In1 N4 Sc2 Y1 in R-3m (uniaxially strained by -3.6% along [0001], zero transverse strain) was studied in GGA-PBEsol, where its min. optical phonon freq. at Γ (imag. as negative) equals 108.7 1/cm, its average high-frequency dielectric constant equals 10.13 and its long-wavelength refractive index n∞ averaged over polarisation directions equals 3.183. Within GGA-PBEsol, wurtzite MgS in P6_3mc ((0001) in-plane biaxial strain of -1.6%) is found to have a min. optical phonon freq. at Γ (imag. as negative) of 79.22 1/cm, an average high-frequency dielectric constant of 4.118, a long-wavelength refractive index n∞ averaged over polarisation directions of 2.029 and a birefringence (ne − no) of 0.027. Experiment gives unstrained MgS (Fm-3m) a refractive index of 2.268 (at 589 nm, 298 K). Experiment gives unstrained MgS (rock-salt, Fm-3m) an electronic permittivity of 5.11. Within PET-OMAD-S (machine-learned potential), N2 Nb1 Ti1 in P-6m2 is found to have a min. optical phonon freq. at Γ (imag. as negative) of 209.4 1/cm. Within GGA-PBEsol, Al4 As3 Sb1 in Amm2 is found to have a min. optical phonon freq. at Γ (imag. as negative) of 52.72 1/cm. Ce2 Hf1 O6 in Immm was studied in MACE-MPA-0 (machine-learned potential), where its min. optical phonon freq. at Γ (imag. as negative) equals 63.18 1/cm. Ba1 O1 in P4/nmm (same cell size and shape as PbO) was studied in LDA, where its min. optical phonon freq. at Γ (imag. as negative) equals 131.9 1/cm. Within optB88-vdW, cubic SrSi2 is found to have a min. optical phonon freq. at Γ (imag. as negative) of 54.42 1/cm. Within GGA-PBE, Al2 N5 Sc2 Y1 in R3m is found to have a min. optical phonon freq. at Γ (imag. as negative) of 99.26 1/cm. Al1 O6 Ti1 Y2 in P4/mmm was studied in SevenNet-l3i5 (machine-learned potential), where its min. optical phonon freq. at Γ (imag. as negative) equals -130.0 1/cm. La1 O1 S1 in Cmce (-1.5% uniaxial deformation along [100]) was studied in GGA-PBEsol, where its min. optical phonon freq. at Γ (imag. as negative) equals 71.95 1/cm. Within MACE-MPA-0 (machine-learned potential), L10 PtZn is found to have a min. optical phonon freq. at Γ (imag. as negative) of 136.3 1/cm. 4H-SiC in P6_3mc ((0001) in-plane biaxial strain of -2.4%) was studied in non-SCC DFTB (tight binding), where its min. optical phonon freq. at Γ (imag. as negative) equals 208.0 1/cm. Ga1 In1 O6 Sc2 in R3 (+1.5% uniaxial deformation along [1-100]) was studied in r²SCAN, where its min. optical phonon freq. at Γ (imag. as negative) equals 152.8 1/cm, its average high-frequency dielectric constant equals 4.335 and its long-wavelength refractive index n∞ averaged over polarisation directions equals 2.082. Cd1 Mg2 Se4 Zn1 in Pm (+1% uniaxial deformation along [100]) was studied in GGA-PBE, where its min. optical phonon freq. at Γ (imag. as negative) equals 42.49 1/cm. osbornite (TiN) (+3% biaxial (001) strain at constant perpendicular cell length) was studied in PET-MAD-S 1.6 (machine-learned potential), where its min. optical phonon freq. at Γ (imag. as negative) equals 453.2 1/cm. Within GGA-PBEsol, SrGa2 in P6/mmm (-3% uniaxial strain along [1-100]) is found to have a min. optical phonon freq. at Γ (imag. as negative) of 68.62 1/cm.